{"formula": "Pr2SnSi2S8", "sg": "Cc", "xc": "r2SCAN", "energy of formation [eV/atom]": -1.4}
{"formula": "Ti₃Mn₂Hg", "sg": "P4/mmm", "xc": "r2SCAN", "net moment [μB/atom]": 0.0}